DFT results

When CsTlNi<sub>2</sub>Cr<sub>3</sub>O<sub>12</sub> in P2<sub>1</sub>3, no. 198 (temperature: 300) is calculated with Boltzmann equation in r²SCAN+U, the mean phonon Γ/ω (r2SCAN+U, 300 K) is 9.7 %.
When Sm<sub>2</sub>VO<sub>5</sub> in Pnma, no. 62 (temperature: 300) is calculated with Boltzmann equation in r²SCAN+U, the mean phonon Γ/ω (r2SCAN+U, 300 K) is 1.8 % and the relative contribution of phonon coherences to the lattice thermal conductivity at 300 K (BTE, r2SCAN+U) is 6.01 %.
We ran Boltzmann equation in r²SCAN+U on PbVO3 in P4mm (temperature: 300) and found that its mean phonon Γ/ω (r2SCAN+U, 300 K) is 1.8 % and its relative contribution of phonon coherences to the lattice thermal conductivity at 300 K (BTE, r2SCAN+U) is 1.47 %.
When VOF in Pnma, no. 62 (temperature: 300) is calculated with Boltzmann equation in r²SCAN+U, the mean phonon Γ/ω (r2SCAN+U, 300 K) is 1.0 % and the relative contribution of phonon coherences to the lattice thermal conductivity at 300 K (BTE, r2SCAN+U) is 1.56 %.
We ran Boltzmann equation in r²SCAN+U on Na<sub>2</sub>PbNiO<sub>4</sub> in I2<sub>1</sub>2<sub>1</sub>2<sub>1</sub>, no. 24 (temperature: 300) and found that its mean phonon Γ/ω (r2SCAN+U, 300 K) is 2.3 %.
We ran Boltzmann equation in r²SCAN+U on Na<sub>2</sub>Ni<sub>5</sub>O<sub>10</sub> in C2/m, no. 12 (temperature: 300) and found that its mean phonon Γ/ω (r2SCAN+U, 300 K) is 1.6 % and its relative contribution of phonon coherences to the lattice thermal conductivity at 300 K (BTE, r2SCAN+U) is 8.20 %.
We ran Boltzmann equation in r²SCAN+U on langbeinite-type Cs<sub>2</sub>Mg<sub>2</sub>W<sub>3</sub>O<sub>12</sub> (temperature: 300) and found that its mean phonon Γ/ω (r2SCAN+U, 300 K) is 8.5 %.
When CuO in P2/m, no. 10 (temperature: 300) is calculated with Boltzmann equation in r²SCAN+U, the mean phonon Γ/ω (r2SCAN+U, 300 K) is 0.9 % and the relative contribution of phonon coherences to the lattice thermal conductivity at 300 K (BTE, r2SCAN+U) is 2.32 %.
When Lu2Mo2O7 in I41/a (temperature: 300) is calculated with Boltzmann equation in r²SCAN+U, the mean phonon Γ/ω (r2SCAN+U, 300 K) is 22.8 %.
When Sr7Mn4O15 in P21/c (temperature: 300) is calculated with Boltzmann equation in r²SCAN+U, the mean phonon Γ/ω (r2SCAN+U, 300 K) is 2.9 % and the relative contribution of phonon coherences to the lattice thermal conductivity at 300 K (BTE, r2SCAN+U) is 34.66 %.
When Tl<sub>2</sub>Ti<sub>2</sub>GeMoO<sub>10</sub> in Pna2<sub>1</sub>, no. 33 (temperature: 300) is calculated with Boltzmann equation in r²SCAN+U, the mean phonon Γ/ω (r2SCAN+U, 300 K) is 5.2 % and the proportion of κ<sub>lat</sub> carried by intermode tunnelling at 300 K calculated with r2SCAN+U is 72 %.
We ran Boltzmann equation in r²SCAN+U on triclinic BiNiO<sub>3</sub> (temperature: 300) and found that its mean phonon Γ/ω (r2SCAN+U, 300 K) is 2.7 % and its proportion of κ<sub>lat</sub> carried by intermode tunnelling at 300 K calculated with r2SCAN+U is 12 %.
We ran Boltzmann equation in r²SCAN+U on GdBiTi<sub>2</sub>O<sub>7</sub> in P2<sub>1</sub>, no. 4 (temperature: 300) and found that its mean phonon Γ/ω (r2SCAN+U, 300 K) is 4.6 % and its relative contribution of phonon coherences to the lattice thermal conductivity at 300 K (BTE, r2SCAN+U) is 50.64 %.
We ran Boltzmann equation in r²SCAN+U on RbCrV3O8 in Cm (temperature: 300) and found that its mean phonon Γ/ω (r2SCAN+U, 300 K) is 2.5 % and its relative contribution of phonon coherences to the lattice thermal conductivity at 300 K (BTE, r2SCAN+U) is 6.33 %.
We ran Boltzmann equation in r²SCAN+U on CsMnCrF<sub>7</sub> in C2, no. 5 (temperature: 300) and found that its mean phonon Γ/ω (r2SCAN+U, 300 K) is 3.5 % and its relative contribution of phonon coherences to the lattice thermal conductivity at 300 K (BTE, r2SCAN+U) is 40.27 %.
When RbTlCr2V6O16 in P1 (temperature: 300) is calculated with Boltzmann equation in r²SCAN+U, the mean phonon Γ/ω (r2SCAN+U, 300 K) is 3.6 % and the relative contribution of phonon coherences to the lattice thermal conductivity at 300 K (BTE, r2SCAN+U) is 26.70 %.
We ran Boltzmann equation in r²SCAN+U on NdCr<sub>19</sub>O<sub>48</sub> in R3, no. 146 (temperature: 300) and found that its mean phonon Γ/ω (r2SCAN+U, 300 K) is 4.4 %.
We ran Boltzmann equation in r²SCAN+U on Ca<sub>2</sub>AgNi<sub>2</sub>V<sub>3</sub>O<sub>12</sub> in I4<sub>1</sub>/acd, no. 142 (temperature: 300) and found that its mean phonon Γ/ω (r2SCAN+U, 300 K) is 2.4 % and its proportion of κ<sub>lat</sub> carried by intermode tunnelling at 300 K calculated with r2SCAN+U is 32 %.
When ErBiV<sub>2</sub>W<sub>2</sub>O<sub>12</sub> in P2<sub>1</sub>, no. 4 (temperature: 300) is calculated with Boltzmann equation in r²SCAN+U, the mean phonon Γ/ω (r2SCAN+U, 300 K) is 2.1 % and the relative contribution of phonon coherences to the lattice thermal conductivity at 300 K (BTE, r2SCAN+U) is 16.33 %.
When Cs<sub>4</sub>RbTl<sub>3</sub>Ni<sub>8</sub>Cr<sub>12</sub>O<sub>48</sub> in R3, no. 146 (temperature: 300) is calculated with Boltzmann equation in r²SCAN+U, the mean phonon Γ/ω (r2SCAN+U, 300 K) is 6.1 % and the proportion of κ<sub>lat</sub> carried by intermode tunnelling at 300 K calculated with r2SCAN+U is 82 %.
We ran Boltzmann equation in r²SCAN+U on Cr5O12 in Pbcn (temperature: 300) and found that its mean phonon Γ/ω (r2SCAN+U, 300 K) is 1.0 %.
We ran Boltzmann equation in r²SCAN+U on Ag<sub>2</sub>Mg<sub>2</sub>Fe(AsO<sub>4</sub>)<sub>3</sub> in C2/c, no. 15 (temperature: 300) and found that its mean phonon Γ/ω (r2SCAN+U, 300 K) is 2.5 % and its relative contribution of phonon coherences to the lattice thermal conductivity at 300 K (BTE, r2SCAN+U) is 30.55 %.
We ran Boltzmann equation in r²SCAN+U on YMoO3 in Pnma (temperature: 300) and found that its mean phonon Γ/ω (r2SCAN+U, 300 K) is 6.5 % and its relative contribution of phonon coherences to the lattice thermal conductivity at 300 K (BTE, r2SCAN+U) is 29.00 %.
We ran Boltzmann equation in r²SCAN+U on LiVO2 in C2/m (temperature: 300) and found that its mean phonon Γ/ω (r2SCAN+U, 300 K) is 2.8 % and its relative contribution of phonon coherences to the lattice thermal conductivity at 300 K (BTE, r2SCAN+U) is 3.49 %.